Simulation summary

bulk crystalline ZrF₄ (C2/c), etch reaction ZrF4(s) + 2 H2(g) → ZrH2F2(g) + 2 HF(g) | rev-vdW-DF2//r²SCAN+rVV10 (remark: only r2SCAN+rVV10 has a lab check's verdict) | overall reaction energy, normalised to the number of atoms removed 6.44 eV
fluorinated (-111) facet of m-ZrO₂ carrying 18.0 F per square nanometre, reaction Zr* + 4 F* + 3 Hhfac(g) → Zr vacancy + ZrF(hfac)3(g) + 3 HF(g) at a top Zr atom (originally bonded to already come out onto the surface, 6.4 Å from its site, and has 6 F), in a rebuilt form of the surface, 1.33 nm² cell | ωB97M-V//r²SCAN+rVV10 (remark: r2SCAN+rVV10 missed its lab check on which materials etch; the surface has many rebuilt forms, and lower ones may exist; the surface is metastable, as it has a lower form) | overall reaction energy, normalised to the number of atoms removed 1.90 eV